NdInOSe2 (P4/nmm)
functional: PBEsol
crystal density: 6.815 g/cm^3
mean nearest-neighbour distance: 2.493 Å
lattice parameter a: 3.988 Å
c-axis lattice parameter: 13.27 Å
average distance from the Nd site to its 4 nearest neighbors: 2.309 Å